First-principles data

| Compound | Space group | System | Functional | Remark | Result |
|---|---|---|---|---|---|
| YMoN₃ | Pna2₁, #33 | - | r2SCAN+rVV10 | - | magnetic moment 0.00 Bohr magnetons per atom |
| HfZrN₂ | P4/mmm, #123 | - | r2SCAN | - | volume 11.8 Å^3/atom |
| gallite (copper gallium sulfide) | - | - | B3LYP | - | formation energy from the elements -0.75 eV/atom |
| Sc₂Ti₂N₃ | C2/m, #12 | - | r2SCAN | - | ρ 4.54 g cm⁻³; decomposition energy ΔEd (compound minus competing phases) 94 meV atom⁻¹; cohesion energy 6.32 eV/atom; density of states at the Fermi level 0.42 per eV per atom |
| rhombohedral LaAlO3 | R-3c | - | G0W0@r2SCAN, with spin-orbit coupling where it matters, at 300 K | - | G0W0 hole density-of-states effective mass 6.18 mₑ |
| Tl₃TaO₄ | Imm2, #44 | (011) face | r2SCAN | - | surface energy σ 0.25 J m⁻² |
| Ba | Im-3m | - | r2SCAN+rVV10 | - | magnetic moment 0.00 Bohr magnetons per atom |
| BaSn2P2 | R-3m | - | HSE06 with spin-orbit coupling where it matters, averaged at 300 K | - | average effective mass of holes with the HSE06 hybrid functional 0.32 mₑ |
| BaCu₂Ge | R-3m, #166 | spin-orbit: if heavy | r2SCAN | - | lowest principal resistivity ρ_min at 300 K (phonon scattering only) 26.34 μΩ·cm; maximum-to-minimum directional resistivity ratio 4.17; electrical resistivity due to phonon scattering at 77 K in the Ziman approximation, using r2SCAN with any correction for spin-orbit interaction 7.93 μΩ·cm; r2SCAN phonon-limited temperature coefficient of resistivity α at 300 K with any correction for spin-orbit coupling 0.341 % per K; electron Drude lifetime τD at T = 300 K from r2SCAN, with spin–orbit correction if any 6.9 fs; Drude plasma frequency from r2SCAN, SOC-corrected where applicable 4.50 eV |
| PdAl | P2₁3, #198 | - | r2SCAN | - | shear modulus μ 73 GPa; E-modulus 191 GPa |
| ZnAl2 | P-3m1 | - | r2SCAN | - | compression modulus 91 GPa |
| MgBr2 | Ibam | - | HSE06+D3 | - | volume 30.5 Å^3/atom |
| Zn₄O₃S | R3m, #160 | - | r2SCAN | - | shear modulus μ 38 GPa; E-modulus 103 GPa |
| CaIr₂O₆ | P-31m, #162 | (2-1-12) face | r2SCAN | - | surface energy σ 1.08 J m⁻² |
| PuHg8 | I4/mmm | - | r2SCAN | - | largest atomic magnetic moment 5.35 μB; magnetisation μ0M 0.00 T; magnitude of the spin polarization at the Fermi level 0.00 %; ferromagnetic stabilization energy relative to the lowest competing magnetic order -5 meV per magnetic atom |
| Hf₂TiO₆ | C2/c, #15 | - | HSE06 | - | calculated bandgap energy 4.86 eV |
| lithium thiophosphate | I-42m, #121 | - | r2SCAN | - | highest principal lattice thermal conductivity (LTC) at 300 K from an r2SCAN phonon BTE calculation 6.00 W m-1 K-1; κL(isotopically pure)/κL(natural) − 1 (r2SCAN, 300 K) 1.0 % |
| monoclinic ferric arsenate | - | - | r2SCAN+U | - | shear modulus μ 41 GPa; E-modulus 105 GPa |
| BaNb₇O₉ | P4/mmm, #123 | - | r2SCAN, with independent particles | - | k_film(365 nm) 2.02; film refractive index at 365 nm 1.93 |
| PbSiO₄ | I-4, #82 | (121) face | r2SCAN | may be polar | surface energy σ 0.61 J m⁻² |
| La₂Hg₃Sn₃ | Pmmm, #47 | - | r2SCAN+rVV10 | - | calculated bandgap energy 0.00 eV |
| ScAl₂ | I4₁/amd, #141 | - | r2SCAN | - | compression modulus 86 GPa |
| CdAlBiTe | R3m, #160 | - | r2SCAN | - | r2SCAN electronic dielectric constant 11.46 |
| Ti₂NbZn | I4/mmm, #139 | - | r2SCAN+rVV10 | - | shear modulus μ 52 GPa; E-modulus 138 GPa |
| Sn₂SeS | Pmc2₁, #26 | - | r2SCAN's bands fitted to HSE06's (with spin-orbit coupling) | - | Eg used (HSE06+SOC) 0.85 eV |
| Cd₂HfO₄ | C2/m, #12 | - | r2SCAN | - | compression modulus 90 GPa |
| La₃AlO | Pm-3m, #221 | - | r2SCAN+rVV10 | - | shear modulus μ 42 GPa; E-modulus 106 GPa |
| Ag₂CdSnSeS₃ | Cm, #8 | - | r2SCAN+rVV10 | - | magnetic moment 0.00 Bohr magnetons per atom |
| HgCdTe2 | R3m | - | vdW-DF3-opt2 | - | magnetic moment 0.00 Bohr magnetons per atom |
| cementite (iron carbide) | - | (120) face | r2SCAN | - | surface energy σ 2.33 J m⁻² |
| rhombohedral BiAlO₃ | - | - | HSE06 | - | calculated minimum direct energy gap 4.08 eV |
| SrAgIn₄ | Cmcm, #63 | - | isotropic Eliashberg theory in r2SCAN | - | r2SCAN superconducting transition temperature from isotropic Eliashberg theory including any spin-orbit correction 0.7 K |